DFT results

## SnTiO₄ in No. 109
r2SCAN results
average volume per atom: 11.3 Å3/atom